DFT results

With optPBE-vdW, we obtain for Ba<sub>2</sub>Cu<sub>3</sub>AgO<sub>4</sub> (C2/m) (under uniaxial strain of +2% in the [010] direction, other dimensions fixed) a theoretical energy band gap of 1.6 eV.
Calculations on SOCl<sub>2</sub> (P2<sub>1</sub>/m) (at 4 GPa) with HSE03 yield a theoretical energy band gap of 3.8 eV.
With GGA-PBEsol, we obtain for LaYTa<sub>2</sub>O<sub>8</sub> (P2) (biaxially strained by +2.4% in the (001) plane, cell otherwise fixed) (remark: without LO-TO splitting) a maximum zone-center phonon frequency (no LO-TO splitting) of 762 1/cm.
With DFT-LDA, we obtain for Ag<sub>3</sub>AlB<sub>8</sub> (P6/mmm) a mean density of states in a window of roughly ±0.4 eV centred on E<sub>F</sub> of 0.232 states/eV per atom.